tetragonal Ca<sub>3</sub>Pd<sub>4</sub>Zr in P4/mmm, no. 123 by r²SCAN → volume per atom 21.0 Å3/atom
orthorhombic Pd<sub>3</sub>Pt<sub>2</sub>Yb in Cmmm, no. 65 by PBEsol → volume per atom 17.3 Å3/atom